Simulation summary

rev-vdW-DF2 gives Mo((CH3)3CN)2Cl2 adsorbed on Mo(110) precovered with 3.4 C2H5 per nm² (A = 1.75 nm²) (remark: it may split as it lands) a longest intra-adsorbate Mo-Cl bond length of 2.85 Å.